Calculated properties

Q: What does MS0 give for Au2CaSiSe4 (I222)?
A: The E_f is -0.67 eV per atom.

Task: estimate the PET-MAD-S 1.6 (machine-learned potential) result for Bi3NiCo2La9 (P-3m1) (ε_[1-100] = -1.2%, uniaxial).
Answer: mean atomic volume 30.1 Å^3/atom

Q: What does r2SCAN give for V2N (divanadium nitride) (P42/mnm)?
A: The density is 6.079 g/cm³, the mean NN distance is 1.948 Å, the lattice parameter along the a axis is 4.707 Å, the cell parameter along the c axis is 2.857 Å and the ⟨dNN⟩ (V site, 3-fold coordination) is 1.974 Å.
Experiment gives V2N (P-31m) a density of 5.99 g/cm³.

Task: estimate the PBEsol result for HfYNO2 (I212121).
Answer: incompressibility 195 GPa

Q: What does HSE06 give for Mn4HgO5 (I4/m) (on the lattice of Cd4HgO5)?
A: The largest on-site spin moment is 4.434 μB.

Q: What does HSE06 give for Hg8Ge (I4/mmm) (fixed Au8Ge cell)?
A: The theoretical energy gap is 0.00 eV.

Task: estimate the PBEsol result for BiCs2F6 (Fm-3m).
Answer: mean atomic volume 22.1 Å^3/atom

Task: estimate the PBEsol result for RuK2F6 (P-3m1).
Answer: incompressibility 28 GPa

Task: estimate the SCAN result for SO3 (P21/c) (+3% biaxial strain in the (001) plane).
Answer: median energy of optical excitations 11.41 eV

Q: What does r2SCAN give for ScTlS2 (R-3m) (remark: without LO-TO splitting)?
A: The highest-frequency Γ mode without LO–TO splitting is 313 cm^-1.

Task: estimate the r²SCAN+rVV10 result for Hf2FeSi (Pmmn) (remark: doubtful: it includes the strain energy of another functional's geometry).
Answer: E_f -0.50 eV per atom

Q: What does evGW@r²SCAN give for B6P5As (Cm) (+1.12% shear, axes [001] and [010])?
A: The theoretical energy gap is 1.90 eV.